First-principles data

The band of the symmetric Si-O stretch of O bonded to two Si (mixed with the skeletal bend at Si bonded to C, Cl and two O; the higher in wavenumber of 2 such; 3 modes per cell) at the reacting site after the step O-H* + O-Si(nPr)Cl2* → (O)2Si(nPr)Cl* + HCl (earlier: Si(nPr)Cl3 binds at O-H and loses Cl as HCl) on a-SiO₂ surface at a coverage of 4.1 OH/nm² (cell area 1.5 nm²) was studied in DFT (PBEsol) (remark: not checked against measurements; one small patch, and a learned potential made the glass; the product may have lower forms; less sure, as it couples to atoms that were held), where its IR intensity per cell from the dynamic dipole normal to the surface equals 8.1 km/mol.
Within rev-vdW-DF2, the band of the Si-B stretch of BH2 bonded to two Si (one mode per cell) at the reacting site after the step BH3(g) → BH2* + H* (at neighbouring atoms of two dimers in one row (bare Si and bare Si)) on otherwise hydrogen-saturated 2×1 silicon (001) surface (cell area 2.4 nm²) (remark: not checked against measurements; the product may have lower forms) is found to have an IR intensity per cell from the dynamic dipole normal to the surface of 0.0 km/mol.